Computed values

With r2SCAN and r2SCAN+rVV10, we obtain for YInS2 in R3m, No. 160 (remark: signs depend on the cell's orientation) an electrons' part of the Pockels coefficient (r33) of 0.94 pm/V, an electrons' part of the Pockels coefficient (r22) of -1.51 pm/V, an electrons' part of the Pockels coefficient (r13) of -0.63 pm/V and an electrons' part of the Pockels coefficient (r51) of -0.55 pm/V.
Calculations on Ca2AlSbO6 in P21/c, No. 14 with r2SCAN yield an isochoric specific heat at 298 K of 0.576 J/(g K).
Calculations on β-osmium tetraphosphide with r2SCAN yield an electronic permittivity of 14.8, an ionic permittivity of 4.11, a refractive index of 3.85, a birefringence of 0.150, a reflectance below the gap of 0.345 and an electronic polarisability of 15.4 Å³ per formula unit.
Calculations on La3SbO7 in Cmcm with r2SCAN yield a mean phonon frequency (La) of 137 cm-1, a mean phonon frequency (Sb) of 233 cm-1 and a mean phonon frequency (O) of 382 cm-1.
Calculations on Th(HSO4)2(SO4) in P-1, No. 2 with r2SCAN yield a strongest infrared line of 2566 cm-1, a strongest infrared line's intensity of 3702 km/mol, a total infrared intensity of 18948 km/mol and a highest polar longitudinal frequency of 3561 cm-1.
Calculations on Mg2SiO4 in Cmc21 with r2SCAN yield an electronic permittivity of 3.08, an ionic permittivity of 12.0, a refractive index of 1.76, a birefringence of 0.037, a reflectance below the gap of 0.075 and an electronic polarisability of 5.94 Å³ per formula unit. Measurements on Mg2SiO4 (forsterite, Pnma) find a size of the birefringence of 0.035 (at 589 nm). Measurements on Mg2SiO4 (olivine) find a refractive index of 1.651 (at 589 nm, mean index).
Calculations on MgTiF6 in R-3 with r2SCAN yield a rms displacement along one axis at 298 K (Mg) of 0.085 Å, a rms displacement along one axis at 298 K (Ti) of 0.077 Å and a rms displacement along one axis at 298 K (F) of 0.119 Å.
Calculations on strontium metavanadate in Pnma, No. 62 with r2SCAN yield a percent change of axes for 1 percent of volume (a) of 0.22, a percent change of axes for 1 percent of volume (b) of 0.14 and a percent change of axes for 1 percent of volume (c) of 0.65.
Calculations on Cu9SbAs2S12 in I-42m, No. 121 with r2SCAN yield a vibrational free energy (50 K) of 35 meV/atom, a vibrational free energy (100 K) of 31 meV/atom, a vibrational free energy (200 K) of 14 meV/atom, a vibrational free energy (298 K) of -15 meV/atom, a vibrational free energy (600 K) of -143 meV/atom and a vibrational free energy (1000 K) of -373 meV/atom.
Calculations on L12 ScPd3 in Pm-3m with r2SCAN yield a strongest Raman line efficiency of 0 ×10⁻⁹ per cm per sr and a total Raman efficiency of 0 ×10⁻⁹ per cm per sr.
With r2SCAN, we obtain for cubic BAs in F-43m (at 600 K) a lattice thermal conductivity of 420 W/(m K), an isotopically pure lattice thermal conductivity of 440 W/(m K), a lattice thermal conductivity in 100 nm grains of 93 W/(m K), a lattice thermal diffusivity of 150 mm²/s, an isochoric heat capacity of 2.71 MJ/(m³ K) and a heat capacity weighted anharmonic linewidth percent of frequency of 0.12.
Calculations on Ba3SnP3 in P21/c, No. 14 with HSE06 with spin–orbit coupling yield a undoped conductivity over relaxation time (900 K) of 0.0019 ×10¹⁸ per Ω m s.
With r2SCAN, we obtain for Hf4AlC3 in P63/mmc, No. 194 a highest phonon frequency of 684 cm-1, a mean phonon frequency of 319 cm-1, a Debye temperature of the mean phonon frequency of 613 K, a widest phonon gap of 125 cm-1, a zero point energy of 59.4 meV/atom and an isochoric specific heat at 298 K of 0.204 J/(g K).
With PBEsol, we obtain for CrPdPt2 in P4/mmm, No. 123 a resistivity at 300 K (a) of 17 μΩ cm and a resistivity at 300 K (c) of 18 μΩ cm.
Calculations on AuAl5Te8 in P-42m (at 600 K) with r2SCAN+rVV10 yield a cubic forces at classical thermal displacements percent of harmonic of 27, a four phonon percent of heat carrying phonons scattering of 29 and a tunnelling percent of conductivity of 28.
With r2SCAN with spin–orbit coupling, we obtain for electrons in ZnSc2O4 in Fd-3m a Seebeck coefficient at 900 K (doping 1e+18 per cm³) of -547 μV/K, a Seebeck coefficient at 900 K (doping 1e+19 per cm³) of -350 μV/K and a Seebeck coefficient at 900 K (doping 1e+20 per cm³) of -168 μV/K.
Calculations on electrons in Be4TeO7 in F-43m with r2SCAN with spin–orbit coupling yield a Seebeck coefficient at 300 K (doping 1e+18 per cm³) of -356 μV/K, a Seebeck coefficient at 300 K (doping 1e+19 per cm³) of -170 μV/K and a Seebeck coefficient at 300 K (doping 1e+20 per cm³) of -49 μV/K.
Calculations on MnCr2Se4 in C2/m, No. 12 (calculated at 300 K) with r2SCAN yield a lattice thermal conductivity of 4.2 W/(m K), an isotopically pure lattice thermal conductivity of 4.3 W/(m K), a lattice thermal conductivity in 100 nm grains of 3.2 W/(m K), a lattice thermal diffusivity of 2.2 mm²/s, an isochoric heat capacity of 1.90 MJ/(m³ K) and a heat capacity weighted anharmonic linewidth percent of frequency of 1.4.
Calculations on the S 2p core level of Zn2SeS in R3m, No. 160 (reference: 2H-TaS2, in space group 194) with r2SCAN yield a binding energy from the valence band top of 161.36 eV, a binding energy shift of 0.55 eV, an initial state part of the shift of -0.14 eV and a screening part of the shift of 0.68 eV.
Calculations on larnite (dicalcium silicate) with r2SCAN yield a rms displacement at 298 K (Ca, a) of 0.087 Å, a rms displacement at 298 K (Ca, b) of 0.075 Å, a rms displacement at 298 K (Ca, c) of 0.087 Å, a rms displacement at 298 K (Si, a) of 0.066 Å, a rms displacement at 298 K (Si, b) of 0.062 Å and a rms displacement at 298 K (Si, c) of 0.069 Å.
With r2SCAN, we obtain for Ag5BS4 in Pmmn, No. 59 (calculated at 300 K) a median free path (heat carriers) of 3.3 nm, a median speed (heat carriers) of 1.3 km/s and a median lifetime (heat carriers) of 2.8 ps.
With r2SCAN with spin–orbit coupling, we obtain for layered lithium niobite a undoped carriers of each sign (900 K) of 3.4e+15 per cm³.
With HSE06 with spin–orbit coupling, we obtain for In2SiS3 in P-1, No. 2 a undoped carriers of each sign (600 K) of 3.4e+15 per cm³ and a undoped carriers of each sign (900 K) of 1.7e+17 per cm³.
Calculations on L12 TaRh3 in Pm-3m, No. 221 with r2SCAN yield a rms displacement along one axis at 0 K (Ta) of 0.028 Å and a rms displacement along one axis at 0 K (Rh) of 0.031 Å.